Simulation summary

Q: What does r2SCAN give for Hf2Ta2C2AsP (space group Pm)?
A: The bulk modulus K is 216 GPa.

Task: estimate the r2SCAN result for LiSrO (space group No. 129).
Answer: bulk modulus K 46 GPa

Q: What does r2SCAN give for Ta₂V₃Si (space group No. 194)?
A: The bulk modulus K is 206 GPa.

Task: estimate the r2SCAN+U result for LaMoO3 (space group Pnma).
Answer: bulk modulus K 177 GPa

Task: estimate the r2SCAN result for Pb₃Cd₂O₈ (space group No. 186).
Answer: bulk modulus K 104 GPa

Q: What does r2SCAN give for Ge2Te3 (space group R-3m)?
A: The bulk modulus K is 24 GPa.

Task: estimate the PBEsol result for MgZn₂Al₂Ge₂ (space group No. 164).
Answer: bulk modulus K 64 GPa

Task: estimate the r2SCAN result for Er₂O₂(SO₄) (space group No. 15).
Answer: bulk modulus K 142 GPa

Task: estimate the r2SCAN+rVV10 result for Na₂SnGeI₃Br₃ (space group No. 146).
Answer: bulk modulus K 9 GPa

Task: estimate the r2SCAN result for Ca₃N (space group No. 167).
Answer: bulk modulus K 35 GPa

Task: estimate the r2SCAN+rVV10 result for B3 AlP.
Answer: bulk modulus K 92 GPa
Experiment gives AlP (F-43m) a bulk modulus of 95 GPa.

Q: What does r2SCAN give for Rb₃Ba₂Cu₂ (space group No. 187)?
A: The bulk modulus K is 7 GPa.

Task: estimate the r2SCAN result for Mo₂Tc₂C (space group No. 166).
Answer: bulk modulus K 286 GPa

Q: What does r2SCAN give for CaLu2O4 (space group Pnma)?
A: The bulk modulus K is 127 GPa.

Task: estimate the r2SCAN result for β-CdTeO₃.
Answer: bulk modulus K 56 GPa

Q: What does r2SCAN+rVV10 give for RbNaNb₂Se₄ (space group No. 164)?
A: The bulk modulus K is 68 GPa.

Task: estimate the r2SCAN+rVV10 result for MnZnAl₃Sb₃Te₂ (space group No. 160).
Answer: bulk modulus K 53 GPa

Task: estimate the r2SCAN+U result for CdMn₇In₁₆O₃₂ (space group No. 5).
Answer: bulk modulus K 156 GPa

Q: What does r2SCAN+rVV10 give for GeSi (space group No. 151)?
A: The bulk modulus K is 78 GPa.

Task: estimate the r2SCAN+rVV10 result for In₂GeO₂N₂ (space group No. 74).
Answer: bulk modulus K 186 GPa

Q: What does r2SCAN give for Al₆TeO₁₂ (space group No. 148)?
A: The bulk modulus K is 248 GPa.

Task: estimate the r2SCAN+rVV10 result for NaAgI₂ (space group No. 123).
Answer: bulk modulus K 30 GPa

Q: What does r2SCAN give for Mg₁₃HgSi₇ (space group No. 146)?
A: The bulk modulus K is 59 GPa.

Task: estimate the PBEsol result for Cs₂Te₃ (space group No. 36).
Answer: bulk modulus K 15 GPa

Q: What does PBEsol give for Sc₂VMoC₄ (space group No. 194)?
A: The bulk modulus K is 235 GPa.

Q: What does r2SCAN+rVV10 give for CaCo₂O₄ (space group No. 11)?
A: The bulk modulus K is 168 GPa.

Task: estimate the r2SCAN result for SrIn₂O₄ (space group No. 63).
Answer: bulk modulus K 146 GPa

Q: What does LDA give for La₂AsCl₂ (space group No. 166)?
A: The bulk modulus K is 31 GPa.

Task: estimate the LDA result for RePt₂ (space group No. 164).
Answer: bulk modulus K 338 GPa

Q: What does r2SCAN+rVV10 give for ScNb₄Te₄ (space group No. 87)?
A: The bulk modulus K is 97 GPa.

Q: What does r2SCAN+rVV10 give for BiIn2Se4 (space group Imma)?
A: The bulk modulus K is 53 GPa.

Task: estimate the r2SCAN result for Rb₂K₃TlCd₂Ga₂Se₈ (space group No. 4).
Answer: bulk modulus K 18 GPa